Crystal & Case & Method & Principal ¹H hyperfine value (smallest in size) [MHz] & Principal ¹H hyperfine value (middle in size) [MHz] & Principal ¹H hyperfine value (largest in size) [MHz] \\
\hline
alpha-aluminum oxide & Zn_Al-H_i associate, charge +1, spin 1/2, about C1 symmetry, nucleus: H with 1 O at 0.99 Å, part of the defect, 2.52 Å from the atom with the most spin & HSE06 & -2.61 & -3.13 & 7.06 \\